rhombohedral TaMoCSi (R3m) (+0.8% isotropic strain within the (0001) plane) was studied in PBEsol, where its D(E) averaged from about 0.2 eV below to about 0.2 eV above EF equals 0.793 states/eV per atom, its mean Fermi speed equals 3.793 10⁵ m/s, its strain energy equals 1.219 meV atom⁻¹ and its average of the two in-plane principal stresses (tension taken as positive) equals 1.790 GPa. Within PET-MAD-S 1.6 (machine-learned potential), TaNbC2 (P-6) is found to have a bulk modulus B of 268 GPa. Within PBE, InB2P3 (P3m1) is found to have a V/N of 16.2 Å3/atom. Within r2SCAN+D3(BJ), rhombohedral ordered In0.75Ga0.25Se0.5S0.5 (R3m) (+0.8% isotropic strain within the (0001) plane) is found to have a V/N of 26.9 Å3/atom. Within revPBE, Cd4TeSeS2 (Cm) is found to have a V/N of 29.7 Å3/atom. Within PBEsol, ZnGeN2 (R-3m) (+0.5% biaxial strain in the (10-10) plane) (remark: doubtful) is found to have a hole effective mass (harmonic mean over directions) of 0.618 m_e. TaWMo2S8 (Pmm2) (-0.8% uniaxial strain along [001]) was studied in LDA, where its D(E) averaged from about 0.4 eV below to about 0.4 eV above EF equals 0.225 states/eV per atom. orthorhombic ordered Mg0.5Zn0.5S0.25Te0.75 (Pmm2) was studied in HSE06@PBE, where its calculated direct gap Eg,dir equals 2.011 eV. tetragonal HfO2 was studied in PBEsol, where its theoretical density equals 10.80 g/cm3, its mean nearest-neighbour distance equals 2.057 Å, its lattice parameter along the a axis equals 3.552 Å, its unit-cell edge length c equals 5.131 Å and its average distance from the Hf site to its 4 nearest neighbors equals 2.057 Å. Experiment gives HfO2 (phase not stated) a density of 10.2 g/cm³. Within PBEsol, monoclinic FeCo3Ni (Cm) is found to have a shortest Co–neighbor distance in the first coordination shell of 2.438 Å and a longest center-to-vertex distance in the Co coordination polyhedron of 2.485 Å. monoclinic ordered Sn0.5Ge0.5Se0.25Te0.75 (Cm) (-0.8% uniaxial strain parallel to [001]) was studied in AM05 (remark: doubtful), where its hole effective mass (harmonic mean over directions) equals 0.127 m_e. rhombohedral TlLuTe2 (R-3m) was studied in PET-OMat-S (machine-learned potential), where its ΔHf equals -1.02 eV/atom. Within PBE+D3(BJ), HfZrTiTe6 (P3m1) (+0.75% biaxial strain in the (0001) plane) is found to have a strain perpendicular to the (0001) plane of -0.361 %. Within PET-OMat-S (machine-learned potential), hexagonal ZrN (P6_3/mmc) (remark: without LO-TO splitting) is found to have a highest Γ-point phonon frequency of 617 cm-1. Within SCAN, rhombohedral InAlMgO4 (R3m) is found to have a calculated energy band gap of 3.20 eV. Within SCAN, orthorhombic ordered SrHf0.5Zr0.5O3 (Pmna) (remark: doubtful: it includes the strain energy of another functional's geometry) is found to have a total energy with respect to the C2/m-ordered phase of 0.998 meV atom⁻¹. MgZnTe2 (Pmn21) was studied in vdW-DF, where its calculated direct gap Eg,dir equals 1.812 eV. Within HSE06@PBE, tetragonal Li3Cl2F (I4/mmm) is found to have a calculated energy band gap of 7.54 eV. Hf6V7Ni (P63/mmc) was studied in PBE, where its maximum spin magnetic moment on a single atom equals 0.000 Bohr magnetons. gamma-Ge3N4 (Fd-3m) was studied in PBE (remark: doubtful), where its calculated energy band gap equals 1.90 eV. orthorhombic PtAuCuAl (Pmmm) (under an applied pressure of 9 GPa) was studied in PBEsol, where its lattice parameter along the a axis equals 3.662 Å, its cell length b equals 3.787 Å, its unit-cell edge length c equals 3.933 Å, its theoretical density equals 14.69 g/cm3 and its mean nearest-neighbour distance equals 2.634 Å. Within PBE, orthorhombic PbSnO3 (Amm2) (+2.25% isotropic strain within the (010) plane) (remark: without LO-TO splitting) is found to have a highest Γ-point phonon frequency of 586 cm-1. TiW (Cmmm) (+2% biaxial strain in the (001) plane) was studied in PBEsol, where its D(E) averaged from about 0.2 eV below to about 0.2 eV above EF equals 1.268 states/eV per atom, its mean Fermi speed equals 4.265 10⁵ m/s, its strain energy equals 10.97 meV atom⁻¹ and its average of the two in-plane principal stresses (tension taken as positive) equals 5.472 GPa. HfSi2GeO8 (P-1) was studied in r2SCAN, where its ΔHf equals -2.79 eV/atom.